Computed values

compound	case	theory	length of the new Si-Si bond in the product [Å]	H–Si bond length of the newly formed bond in the product [angstrom]
Cl-capped silicon (100)-(2×1) surface, one Cl on each atom of the dimers	reaction Si2H6 → SiH2(SiH3)* + H* (opening one of the surface's Si-Si bonds), 1.18 nm² supercell	r2SCAN+rVV10	2.34	1.50